Ca6Si2SO (No. 12) / PBEsol (remark: doubtful: the cell and its end members may not have kept one structure) / excess enthalpy over a mechanical mixture of Imma Ca3SiO and Imma Ca3SiS: 33.13 meV per atom